First-principles data

Q: What does GFN1-xTB (tight binding) give for ordered In0.25Ga0.75N [R3m] (+2.25% shear strain between [1-100] and [11-20])?
A: The strain energy per atom is 1.075 meV atom⁻¹ and the shear component of the stress tensor is 1.109 GPa.

Task: estimate the r2SCANh result for Al2NP [P3m1] (at 5 GPa).
Answer: calculated band gap 0.50 eV